First-principles data

| Crystal | Symmetry | Case | Functional | Remark | ¹⁷O quadrupolar coupling constant C_Q [MHz] | net unpaired spin inside the atomic Voronoi polyhedron [electrons] |
|---|---|---|---|---|---|---|
| monoclinic HfO2 | P21/c | S on O's site next to Ti on Hf's site, charge +1, spin 1/2, on the O site with 3 Hf at a mean 2.08 Å, about C1 symmetry, nucleus: O with 3 Hf at 2.07 to 2.13 Å, 3.05 Å from the atom with the most spin | r2SCAN on HSE06 geometries | this charge is never the stable one | 1.67 | 0.028 |
| alpha-Al2O3 | - | Hf-for-Al substitution paired with an Al-site vacancy, charge +2, spin 2, about C1 symmetry, nucleus: O with 3 Al at 1.89 to 1.96 Å, 3.22 Å from the atom with the most spin | r2SCAN on HSE06 geometries | the ground state is unsure | -12.0 | 0.742 |